DFT results

| Crystal | Case | Functional | Remark | Principal value of A(⁶⁹Ga) closest to zero [MHz] | Gallium-69 hyperfine parameter along the principal axis of second-strongest coupling [MHz] | ⁶⁹Ga A-tensor eigenvalue of largest magnitude [MHz] |
|---|---|---|---|---|---|---|
| wurtzite GaN | substitutional Si impurity at the N site (Si_N), charge 0, spin 1/2, about C1 symmetry, nucleus: Ga with 4 N at 1.93 to 1.95 Å, 4.99 Å from the atom with the most spin | HSE06 hybrid DFT | the isotropic part lacks core polarization | 18.7 | 19.6 | 29.7 |